Ta2Si (P-62m) was studied in r2SCAN meta-GGA, where its ε<sub>misfit</sub> on ZnO(0001) (best match with symmetry retained) equals 8.1 %, its minimum matching area on ZnO(0001) within 2% lattice mismatch equals 163 Å², its misfit strain for the best simple symmetry-preserving match to ZnO(0001) equals 8.1 % and its lattice mismatch strain with the ZnO(0001) substrate at the best simple match equals 8.1 %.